formula; case; method; remark; result
amorphous InGaZnO4 with 6.9 OH per nm²; "band of the umbrella of CH3 bonded to C (mixed with the bend of CH bonded to two C and O; 2 modes per cell) at the reacting site after the step O-AlMe(OiPr)* + H2O → O-Al(OH)(OiPr)* + CH4 (earlier: AlMe2(OiPr) monomer binds at O-H and loses Me as CH4), 1.2 nm² cell"; rev-vdW-DF2; "not checked against measurements; one small patch, and a learned potential made the glass; the product may have lower forms"; IR intensity per cell from the dynamic dipole normal to the surface 5.2 km/mol
hydroxylated α-cristobalite SiO2(101) (single silanols, 4.9 OH/nm²); band of the Hf-O stretch of OH bonded to Hf (one mode per cell) at the reacting site after the step Hf-O-H* + ZnEt2 → Hf-O-ZnEt* + C2H6 (earlier: HfCl4 binds at O-H and loses Cl as HCl, then H2O replaces the grafted group's Cl with OH, releasing HCl (three times)), cell area 1.6 nm²; r2SCAN+rVV10; "not checked against measurements; the product may have lower forms; less sure, as it couples to atoms that were held"; IR intensity per cell from the dynamic dipole normal to the surface 0.2 km/mol
hydroxylated monoclinic HfO2(-111) slab carrying 2.3 bridging and 2.3 terminal OH groups per square nanometer; band of the Ta-Cl stretch of Cl bonded to Ta (one mode per cell) at the reacting site after the step O-H* + TaCl5 → O-TaCl4* + HCl, cell area 1.3 nm²; r2SCAN+rVV10; "not checked against measurements; the product may have lower forms"; IR intensity per cell from the dynamic dipole normal to the surface 46 km/mol
H-terminated Si(100)-(2×1) (one H per dimer atom); "band of the O-C stretch of CH3 bonded to O (mixed with the Si-O stretch of O bonded to C and Si; 2 modes per cell) at the reacting site after the step Si-H* + SiPh(OMe)3 → Si-SiPh(OMe)2* + MeOH, cell area 1.2 nm²"; rev-vdW-DF2; "not checked against measurements; the product may have lower forms"; IR intensity per cell from the dynamic dipole normal to the surface 31 km/mol
β-Si3N4(0001) with surface densities of 6.0 nm⁻² for NH2 and 6.0 nm⁻² for NH; band of the N-H stretch of hydrogen-bonded NH bonded to Mo and Si (one mode per cell) at the reacting site after the step N-H* + Mo(NtBu)2(NMe2)2 → N-Mo(NtBu)2(NMe2)* + HNMe2, cell area 1.5 nm²; DFT (PBEsol); "not checked against measurements; the product may have lower forms; rough, from few k-points"; IR intensity per cell summed over both in-plane directions 690 km/mol
4H-SiC(0001), with one OH on each top Si atom; "band of the Si-O stretch of OH bonded to Si (the lower in wavenumber of 2 such; 11 modes per cell), 1.0 nm² cell"; r2SCAN+rVV10; "not checked against measurements; an idealized termination"; IR intensity per cell from the dynamic dipole normal to the surface 0.0 km/mol
Ir(111) with 0.25 ML of O in fcc hollows, (2×2); band of the symmetric Ru-C stretch of CH bonded to two C and Ru (one mode per cell) at the reacting site after the step RuCp2 → Ru(C5H5)* + C5H5*, cell area 1.0 nm²; rev-vdW-DF2; "not checked against measurements; the product may have lower forms"; IR intensity per cell from the dynamic dipole normal to the surface 1.7 km/mol
adsorbate-free Ru(0001); "band of the skeletal bend at C bonded to O and W (mixed with the skeletal bend at W bonded to five C and four Ru; the higher in wavenumber of 2 such; 5 modes per cell) at the reacting site before the step W(CO)5* → W(CO)4* + CO* (earlier: W(CO)6 dissociates at its bond to CO), cell area 1.0 nm²"; r2SCAN+rVV10; not checked against measurements; IR intensity per cell from the dynamic dipole normal to the surface 26 km/mol